Q: What does r2SCAN molecular dynamics give for the recoil ejection of Hf from the surface of (001) face of monoclinic HfO2, reconstructed while bare and then modified by O-to-S exchange at 11.4 per nm² (kick along the outward normal to the Hf atom, which has 2 Hf-O and 5 Hf-S bonds to the surface and lies 1.36 Å below the highest atom, 1.06 nm² cell at 0 K, one trajectory after a recoil of 21.3 eV, the departing fragment being the kicked atoms with any ligands that hung on them, less any that have broken away)?
A: The elevation gain of the departing fragment at 10.59 fs is 0.50 Å, the elevation gain of the departing fragment at 22.62 fs is 1.04 Å, the elevation gain of the departing fragment at 35.52 fs is 1.58 Å, the elevation gain of the departing fragment at 46.81 fs is 2.02 Å, the elevation gain of the departing fragment at 61.08 fs is 2.56 Å and the elevation gain of the departing fragment at 73.75 fs is 3.00 Å.